Calculated properties

Si(111), with one Cl on each top Si atom, etch step (*Si)SiCl3 + *Si-Cl → *Si-*Si + SiCl4(g), where the two that stay were already bonded before the step (SiCl4 leaving, with a neighbour's Cl; once the site has reacted with 2 HCl), 1.15 nm² cell | rev-vdW-DF2//r2SCAN+rVV10 (remark: r2SCAN+rVV10 missed its lab check on barriers; includes the strain of a crowded layer) | activation energy 0.28 eV | reverse barrier height referenced to the adsorbed products 0.89 eV
amorphous Ta2O5 with 4.7 OH per 100 Å² of surface, reaction Hf(NO3)4 → Hf(NO3)3* + NO3* (with one of the surface's OH pulled off it and onto the Hf), cell footprint 1.27 nm² | rev-vdW-DF2//r2SCAN+rVV10 (remark: r2SCAN+rVV10 missed its lab check on barriers; one patch of a glass that a learned potential made; the slab has a lower form) | reaction barrier from the adsorbed state 1.35 eV | E_TS relative to the separated reactants -0.68 eV